Formula  Space group  Case  Method  Remark  Result
Mg5S3Se2  Cm  +2.4% biaxial strain in the (001) plane, other dimensions held  DD-PBE0  -  calculated electronic band gap 4.36 eV
BaSr5Se2Te4  C2/m  -  DFT (PBEsol)  -  average volume per atom 34.8 A^3/atom
Y4SeS3Te2  C2, No. 5  -  DFT-LDA  doubtful: it includes the strain energy of another functional's geometry  formation energy referenced to the Immm phases of Y2Se2Te and Y2S2Te 4.001 meV per atom
Ti5Ru4Al  P4/mmm, No. 123  -  r2SCAN+SOC  -  calculated electronic band gap 0.00 eV
Rh7In  Fm-3m, No. 225  -  HSEsol  -  lowest zone-centre optic mode frequency (negative when imaginary) 105.4 1/cm
RbKGaF5  Pmmm  -  r2SCAN+D4  -  lowest zone-centre optic mode frequency (negative when imaginary) 65.93 1/cm; average electronic part of the relative permittivity 1.915; zero-frequency electronic refractive index (directional average) 1.384
PdSnF6  R-3, No. 148  +1.5% biaxial strain in the (0001) plane  rSCAN  -  density of states N(E) averaged over approximately EF ± 0.2 eV 0.868 states/eV per atom
L12 Mn3Ge  Pm-3m, No. 221  +2% biaxial strain in the (001) plane  mBEEF  doubtful: the cell isn't fully relaxed  average volume per atom 12.3 A^3/atom
LaAgCu4  F-43m  -  r2SCAN meta-GGA  -  formation energy from the elements -0.15 eV per atom
Ca2LaNbO6  R3, No. 146  -  MACE-MPA-0 (machine-learned potential)  -  lowest zone-centre optic mode frequency (negative when imaginary) 124.2 1/cm
BaMgAsH  P4/nmm, No. 129  -  r2SCAN meta-GGA  -  compression modulus 40 GPa
BeInAlSe4  I-4, No. 82  -  PET-OMAD-S (machine-learned potential)  -  formation energy from the elements -0.70 eV per atom
In3GaSe2S2  R3m, No. 160  at 3 GPa  r2SCAN+D3(BJ)  -  cell parameter a 3.809 Å; length of lattice vector c 47.04 Å; density 5.363 g/cm3; average nearest-neighbour interatomic distance 2.510 Å; minimum first-shell coordination distance d_min of Ga 2.462 Å; first-shell Ga bond distance (max.) 2.581 Å
HfSnSe4  P-3m1  1 + 1 superlattice  PET-MAD-S 1.6+D3(BJ) (machine-learned potential)  -  κl,avg (300 K) 5.426 W m-1 K-1; lattice thermal conductivity perpendicular to the c axis at 300 K 7.783 W m-1 K-1; lattice thermal conductivity in the c direction at 300 K 0.711 W m-1 K-1; average lattice thermal conductivity of the isotopically pure crystal at 300 K 5.521 W m-1 K-1
NiAl2  Immm, No. 71  -  DFT-LDA  -  average volume per atom 13.5 A^3/atom
Nb7W  I4/mmm, No. 139  -  HSE06 hybrid DFT  doubtful: it includes the strain energy of another functional's geometry  formation energy from the elements 0.00 eV per atom
Ga2B4As3Sb3  P3m1, No. 156  +1% biaxial strain in the (0001) plane  HSE06 hybrid DFT  -  average volume per atom 19.1 A^3/atom
Y2GeMoO8  I-4, No. 82  -  r2SCAN meta-GGA  -  calculated electronic band gap 2.80 eV
MgZnCuInS4  I-4, No. 82  +2.25% shear strain between [001] and [110]  DFT (PBEsol)  -  strain-induced change in total energy 1.204 meV per atom; τ 0.825 GPa
LuO3  Cmcm, No. 63  -  HSE06 hybrid DFT  -  density of states N(E) averaged over approximately EF ± 0.2 eV 0.318 states/eV per atom
BaAu2SnTe2Se2  C2, No. 5  -  optB88-vdW  -  direction-averaged hole mass mh (harmonic mean) 0.666 m0
YZnPtGe2  F222, No. 22  -  r2SCAN meta-GGA  -  cell parameter a 5.806 Å; b lattice parameter 5.807 Å; length of lattice vector c 10.66 Å; density 9.140 g/cm3; average nearest-neighbour interatomic distance 2.606 Å; mean bond length at the Pt site for 4-fold coordination 2.514 Å
ordered CaS0.75Se0.25  P4/mmm, No. 123  at 0.5 GPa  r2SCAN+D4  -  calculated direct band gap 2.629 eV
Ca2PdCu  Fm-3m, No. 225  -  HSE06 hybrid DFT  -  second-order elastic constant C44 22.36 GPa; Poisson's ratio νH in the Hill approximation 0.281; longitudinal wave speed cL in a polycrystal 4.046 km s⁻¹; transverse sound velocity vt of the polycrystalline aggregate 2.232 km s⁻¹; ΘD (elastic) 260.9 K
Li2GeSe3  Imm2, No. 44  -  HSE06 hybrid DFT  -  density 3.793 g/cm3; average nearest-neighbour interatomic distance 2.394 Å; cell parameter a 3.910 Å; b lattice parameter 12.12 Å; length of lattice vector c 5.975 Å; average Se-site bond length (4 nearest neighbors) 2.489 Å
BaAu2Ni  R-3m, No. 166  -  HSE12s+SOC  -  average volume per atom 24.8 A^3/atom
MgZn4Se2Te3  I-4m2, No. 119  -  r2SCAN meta-GGA  -  formation energy from the elements -0.79 eV per atom
WMoSn  I4/mmm, No. 139  +0.5% biaxial strain in the (001) plane  optB88-vdW  -  density of states N(E) averaged over approximately EF ± 0.2 eV 0.355 states/eV per atom
ordered Sn0.75Ge0.25Se  Pm, No. 6  -1.5% uniaxial strain along [010]  r2SCAN+rVV10  -  calculated direct band gap 1.194 eV
LiYAuTl  F-43m  -  DFT-LDA  -  calculated electronic band gap 0.15 eV
Cs3Ag2Cl2Br3  I4/mmm, No. 139  -2% uniaxial strain along [110]  DFT (PBEsol)  -  strain-induced change in total energy 1.647 meV per atom; tension-positive uniaxial stress -0.765 GPa
MnPt5  Cmmm, No. 65  +2% biaxial strain in the (010) plane, other dimensions held  HISS  -  magnetization M 1.10 Bohr magnetons per atom